{"compound": "ordered Na0.5Li0.5NbO3", "space_group": "No. 146", "method": "GGA-PBE", "remark": "doubtful: it includes the strain energy of another functional's geometry", "ΔE_mix vs. R-3 LiNbO3 and R-3 NaNbO3 [meV per atom]": 9.014}